formula & space group & system & method & remark & result \\
\hline
As$_{2}$CsNaPt(100) slab & Cmcm & 10.2 Å thick layer & PET-OMat-S+D3(BJ) (machine-learned potential) & - & E$_{surf}$ 0.55 J/m2 \\
La$_{2}$N$_{3}$OTa & Immm & - & HISS & - & calculated minimum direct band gap 1.789 eV; hole effective mass m$_{h}$* harmonically averaged over directions 0.398 mₑ \\
Ga$_{2}$Ni$_{4}$SrY$_{2}$(010) slab & C2/m & 6.1 Å thick layer & HSE06 & - & electronic density of states near the Fermi level (within about 0.2 eV) 0.555 states/eV per atom \\
BPt$_{2}$ & P6$_{3}$/mmc & Hf replacing Pt, 1-in-16 replacement & PBEsol & - & lattice constant a 2.953 Å; lattice parameter c 10.22 Å; average bond length at the dopant site (3 nearest neighbors) 2.577 Å; lattice volume change on a per-atom basis 2.487 % \\
Ca$_{2}$CuO$_{3}$ & Immm & Cl replacing O (next to 2 Cu), 1-in-15 replacement & HSE06 & - & electronic density of states near the Fermi level (within about 0.4 eV) 0.055 states/eV per atom \\
CaSb$_{2}$Ti(11$\bar{2}$0) slab & R3m & 6.0 Å thick layer & HSE06 & doubtful: this k-mesh is coarse for a metal & E$_{vac}$ − E$_{CBM}$ 3.09 eV \\
Hg$_{4}$Ni & Im$\bar{3}$m & neutral Ni vacancy, 25-atom simulation cell & r2SCAN & - & avg. 1NN radial relaxation around the defect (+ outward, − inward) -0.053 Å; greatest distance moved by any host atom 0.067 Å \\
PtPd2Au & R-3m & (11-20) surface, 11.1 Å film & r²SCAN+SOC & doubtful: it includes the strain energy of another functional's geometry & E$_{surf}$ 1.71 J/m2 \\